DFT results

When O$_{6}$PbSr$_{2}$W in P2$_{1}$/c, #14 is calculated with DFT-r2SCAN, the r2SCAN high-frequency relative permittivity is 5.29.
When ordered Mg$_{0.2}$Hg$_{0.4}$Cd$_{0.4}$Te in I$\bar{4}$m2, #119 is calculated with DFT-r2SCAN, the calculated E$_{gap}$ is 0.6 eV.
When ZrCuSiAs-type AsLaOZn is calculated with r2SCAN+rVV10, the calculated density is 6.54 g/cc, the energy above the lowest-energy combination of other phases is -135 meV/atom and the cohesive energy (E$_{coh}$) is 5.06 eV atom⁻¹.
When C$_{2}$F$_{3}$HgO$_{2}$ in P$\bar{1}$, #2 is calculated with DFT-HSE06, the calculated E$_{gap}$ is 4.9 eV.
We ran r2SCAN+U on Li2UF6 in P321 and found that its highest magnetic moment on any atom is 1.68 Bohr magnetons, its spontaneous magnetization is 0.00 T and its energy of the lowest non-ferromagnetic order relative to the ferromagnetic state is -2 meV per magnetic atom.
When MgPbY in I4/mmm, #139 is calculated with DFT-r2SCAN, the logarithmic average phonon frequency ω$_{log}$ in r2SCAN is 13.1 meV and the twice the first moment of the Eliashberg function α²F(ω) in r2SCAN is 50 meV².
When BRh$_{3}$Th in P6$_{3}$/mmc, #194 is calculated with DFT-r2SCAN, the cell volume per atom is 16 Å³ per atom.
We ran DFT-r2SCAN on H$_{6}$La$_{2}$Tc in Fm$\bar{3}$m, #225 and found that its calculated E$_{gap}$ is 0.0 eV.
When AsAuTl$_{2}$ in P6$_{3}$/mmc, #194 is calculated with DFT-PBEsol, the calculated density is 10.58 g/cc and the DOS at the Fermi level is 0.22 per eV per atom.
When GeS in Cmc2$_{1}$, #36 is calculated with DFT-HSE06, the calculated E$_{gap}$ is 1.1 eV. When GeS (orthorhombic, Pnma) is measured, the band gap is 1.8 eV.
When Bi$_{7}$Na$_{8}$PdSb$_{2}$ in Pmma, #51 is calculated with r2SCAN+rVV10, the ΔE$_{f}$ is -0.4 eV atom⁻¹.
When ordered K$_{0.5}$Na$_{0.5}$BH$_{4}$ in P$\bar{4}$m2, #115 is calculated with DFT-HSE06, the calculated smallest direct band-gap energy E$_{g}$,dir is 7.62 eV.
We ran r2SCAN+rVV10 on CaY2Te3 in P-3m1 and found that its ΔE$_{f}$ is -1.7 eV atom⁻¹.
We ran r2SCAN+U on FeO$_{6}$Pb$_{2}$V in Pm, #6 and found that its magnetization M is 0.0 μB/atom.
When LiNO2 in Imm2 is calculated with the Bethe-Salpeter equation (on r2SCAN's bands), the BSE binding energy of the lowest singlet exciton is 3.438 eV, the first bright exciton energy above S$_{1}$ is 2167 meV, the total oscillator strength per unit volume of the lowest-energy bright exciton is 0.19 per nm³, the lowest bright exciton oscillator strength for optimally polarised light is 0.6 per nm³ and the lowest-exciton singlet-triplet energy gap ΔE$_{ST}$ is 1018.3 meV.
We ran DFT-r2SCAN on F$_{6}$Li$_{3}$Y in R3, #146 (spin polarisation off) and found that its ΔE$_{f}$ is -3.6 eV atom⁻¹.